Computed values

Experimentally, La4As3 (anti-Th3P4 type, I-43d) has a band gap of 0 eV (a metal, no gap). Within GGA-PBE, La₄As₃ (lanthanum arsenide) in No. 166 is found to have a theoretical VBM–CBM gap of 0.00 eV. Within r²SCAN+rVV10, LiAgF₄ (lithium silver fluoride) in No. 140 is found to have an enthalpy of formation of -1.88 eV atom⁻¹. Ti2WCrOs4 in I4/mmm was studied in r²SCAN, where its net spin moment equals 0.41 μB/atom. Na₂BeF₄ (sodium beryllium fluoride) in No. 70 was studied in r²SCAN, where its enthalpy of formation equals -3.25 eV atom⁻¹. Within HSE, In₂TiBr₆ (indium titanium bromide) in No. 87 is found to have a theoretical VBM–CBM gap of 1.74 eV. Within r²SCAN+rVV10, ordered CuTe₀.₅S₁.₅ in No. 8 is found to have a net spin moment of 0.00 μB/atom. In the lab, AcF3 (P-3c1) shows a density of 7.88 g/cm³ (printed as specific gravity). Within r²SCAN, AcF₃ (actinium fluoride) in No. 194 is found to have a crystallographic density D_x of 7.78 g cm⁻³, a formation energy ΔE_cp relative to the most competing phases of 12 meV/atom and an E_coh of 6.11 eV atom⁻¹. Within GGA-PBE, CaGa2SiN4 in Pmn21 is found to have a crystallographic density D_x of 4.47 g cm⁻³, a formation energy ΔE_cp relative to the most competing phases of 41 meV/atom and an E_coh of 4.89 eV atom⁻¹.